{"formula": "HfS2/TeO2 van der Waals heterostructure", "xc": "r2SCAN+rVV10", "Eb [meV/Å²]": 14.5, "interlayer distance [Å]": 3.05, "dipole-induced potential step at the interface [eV]": 0.0468}
{"formula": "WSTe on SnSb2Te4", "xc": "r2SCAN+rVV10", "Eb [meV/Å²]": 16.3, "interlayer distance [Å]": 3.82, "dipole-induced potential step at the interface [eV]": -0.121}
{"formula": "ZnPS3/WSe2 van der Waals heterostructure", "xc": "r2SCAN+rVV10", "Eb [meV/Å²]": 15.6, "interlayer distance [Å]": 3.55, "dipole-induced potential step at the interface [eV]": -0.0301}
{"formula": "CaFI/MoSeS van der Waals heterostructure", "xc": "r2SCAN+rVV10", "Eb [meV/Å²]": 12.8, "interlayer distance [Å]": 3.62, "dipole-induced potential step at the interface [eV]": -0.108}
{"formula": "PtSeS/PtSe2 van der Waals heterostructure", "xc": "r2SCAN+rVV10", "Eb [meV/Å²]": 15.2, "interlayer distance [Å]": 3.33, "dipole-induced potential step at the interface [eV]": 0.155}
{"formula": "HfS3/MgAl2Se4 van der Waals heterostructure", "xc": "r2SCAN+rVV10", "Eb [meV/Å²]": 14.1, "interlayer distance [Å]": 3.56, "dipole-induced potential step at the interface [eV]": 0.0200}
{"formula": "WTeS/PtSe2 van der Waals heterostructure", "xc": "r2SCAN+rVV10", "Eb [meV/Å²]": 16.2, "interlayer distance [Å]": 3.37, "dipole-induced potential step at the interface [eV]": 0.0125}
{"formula": "MgCl2/SnSe van der Waals heterostructure", "xc": "r2SCAN+rVV10", "Eb [meV/Å²]": 11.5, "interlayer distance [Å]": 3.59, "dipole-induced potential step at the interface [eV]": -0.142}
{"formula": "WS2/PtSeTe van der Waals heterostructure", "xc": "r2SCAN+rVV10", "Eb [meV/Å²]": 15.8, "interlayer distance [Å]": 3.66, "dipole-induced potential step at the interface [eV]": 0.0797}
{"formula": "PbBi2Te4 on Bi2Se3", "xc": "r2SCAN+rVV10", "Eb [meV/Å²]": 13.9, "interlayer distance [Å]": 3.46, "dipole-induced potential step at the interface [eV]": -0.0726}
{"formula": "LaOBr/HgI2 van der Waals heterostructure", "xc": "r2SCAN+rVV10", "Eb [meV/Å²]": 8.18, "interlayer distance [Å]": 3.61, "dipole-induced potential step at the interface [eV]": -0.0374}
{"formula": "Mo0.25W0.75S2/WSe2 van der Waals heterostructure", "xc": "r2SCAN+rVV10", "Eb [meV/Å²]": 17.7, "interlayer distance [Å]": 3.50, "dipole-induced potential step at the interface [eV]": 0.0200}
{"formula": "YOBr/BiITe van der Waals heterostructure", "xc": "r2SCAN+rVV10", "Eb [meV/Å²]": 10.3, "interlayer distance [Å]": 3.67, "dipole-induced potential step at the interface [eV]": -0.0691}
{"formula": "MoS2 on GaSe", "xc": "r2SCAN+rVV10", "Eb [meV/Å²]": 14.7, "interlayer distance [Å]": 3.51, "dipole-induced potential step at the interface [eV]": 0.0743}
{"formula": "ZrSe3/MoSe2 van der Waals heterostructure", "xc": "r2SCAN+rVV10", "Eb [meV/Å²]": 17.2, "interlayer distance [Å]": 3.52, "dipole-induced potential step at the interface [eV]": -0.0616}
{"formula": "ZrSeS on GeBi2Te4", "xc": "r2SCAN+rVV10", "Eb [meV/Å²]": 14.0, "interlayer distance [Å]": 3.41, "dipole-induced potential step at the interface [eV]": 0.188}
{"formula": "MoSeS/InSe van der Waals heterostructure", "xc": "r2SCAN+rVV10", "Eb [meV/Å²]": 14.3, "interlayer distance [Å]": 3.40, "dipole-induced potential step at the interface [eV]": 0.0419}
{"formula": "Sb2Te2Se/InSe van der Waals heterostructure", "xc": "r2SCAN+rVV10", "Eb [meV/Å²]": 13.3, "interlayer distance [Å]": 3.56, "dipole-induced potential step at the interface [eV]": -0.0614}
{"formula": "MoSeTe/PtSTe van der Waals heterostructure", "xc": "r2SCAN+rVV10", "Eb [meV/Å²]": 15.7, "interlayer distance [Å]": 3.93, "dipole-induced potential step at the interface [eV]": -0.0792}
{"formula": "GeI2/HgI2 van der Waals heterostructure", "xc": "r2SCAN+rVV10", "Eb [meV/Å²]": 8.54, "interlayer distance [Å]": 3.75, "dipole-induced potential step at the interface [eV]": -0.0470}
{"formula": "MoSeS/MoTeS van der Waals heterostructure", "xc": "r2SCAN+rVV10", "Eb [meV/Å²]": 17.6, "interlayer distance [Å]": 3.35, "dipole-induced potential step at the interface [eV]": -0.0251}
{"formula": "BiOCl on ZnPS3", "xc": "r2SCAN+rVV10", "Eb [meV/Å²]": 12.4, "interlayer distance [Å]": 3.36, "dipole-induced potential step at the interface [eV]": -0.0150}
{"formula": "PdS2/MgAl2Se4 van der Waals heterostructure", "xc": "r2SCAN+rVV10", "Eb [meV/Å²]": 13.2, "interlayer distance [Å]": 3.40, "dipole-induced potential step at the interface [eV]": 0.0791}
{"formula": "MoO3/Bi2Se3 van der Waals heterostructure", "xc": "r2SCAN+rVV10", "remark": "unreliable, as it has next to no gap", "Eb [meV/Å²]": 9.20, "interlayer distance [Å]": 2.96, "dipole-induced potential step at the interface [eV]": 0.577}
{"formula": "Mo0.25W0.75Se2/MoSe2 van der Waals heterostructure", "xc": "r2SCAN+rVV10", "Eb [meV/Å²]": 17.3, "interlayer distance [Å]": 3.55, "dipole-induced potential step at the interface [eV]": 0.00329}
{"formula": "BN/WSTe van der Waals heterostructure", "xc": "r2SCAN+rVV10", "Eb [meV/Å²]": 17.4, "interlayer distance [Å]": 3.72, "dipole-induced potential step at the interface [eV]": -0.165}
{"formula": "SnSb2Te4 on MoSe2", "xc": "r2SCAN+rVV10", "Eb [meV/Å²]": 15.8, "interlayer distance [Å]": 3.60, "dipole-induced potential step at the interface [eV]": -0.0394}
{"formula": "MoTe2 on InSe", "xc": "r2SCAN+rVV10", "Eb [meV/Å²]": 14.1, "interlayer distance [Å]": 3.72, "dipole-induced potential step at the interface [eV]": -0.0860}
{"formula": "ZrS3 on WSe2", "xc": "r2SCAN+rVV10", "Eb [meV/Å²]": 17.3, "interlayer distance [Å]": 3.48, "dipole-induced potential step at the interface [eV]": 0.0101}
{"formula": "InSe/GaSe van der Waals heterostructure", "xc": "r2SCAN+rVV10", "Eb [meV/Å²]": 11.7, "interlayer distance [Å]": 3.53, "dipole-induced potential step at the interface [eV]": 0.0415}
{"formula": "PbI2/MoSi2N4 van der Waals heterostructure", "xc": "r2SCAN+rVV10", "Eb [meV/Å²]": 13.1, "interlayer distance [Å]": 3.52, "dipole-induced potential step at the interface [eV]": 0.0489}
{"formula": "WSe2 on MoSe2", "xc": "r2SCAN+rVV10", "Eb [meV/Å²]": 17.4, "interlayer distance [Å]": 3.55, "dipole-induced potential step at the interface [eV]": -0.0454}